γ-manganese tetraphosphide, electrons as charge carriers by r2SCAN + spin-orbit coupling (remark: The undoped crystal's own electrons and holes change the coefficient by 10 μV/K or more up to 10¹⁸ per cm³ at 600 K and up to 10²⁰ at 900 K, and the second set's often at heavier doping and lower temperature too. Those values, of which some even have their sign reversed, hang on the gap, and on giving electrons and holes the same relaxation time. r2SCAN usually makes a gap too narrow. HSE06 gives these bands a gap of 1.70 eV) → maximum power factor divided by relaxation time at 300 K 18 ×10¹⁰ W/(m K² s), maximum power factor divided by relaxation time at 600 K 19 ×10¹⁰ W/(m K² s), maximum power factor divided by relaxation time at 900 K 20 ×10¹⁰ W/(m K² s)
HfTiN2 in R-3m by r2SCAN meta-GGA → superconducting gap Δ 1.7 meV, relative spread of SC gap values 49 %, London penetration length 37 nm, SC coherence length (ξ) 51 nm, electronic specific heat coefficient γ including electron-phonon enhancement 6.6 mJ/(K² mol of formula units), density of states at the Fermi level for both spins 0.39 per eV per atom